First-principles data

Crystal & Symmetry & Case & Method & Result \\
\hline
TaWMoS6 & - & sheet & optB86b-vdW & calculated band gap 0.00 eV \\
Hf2SnTe6 & P-3m1 & - & PBE+D3(BJ) & density of states within about 0.2 eV of the Fermi level 0.334 states/eV per atom \\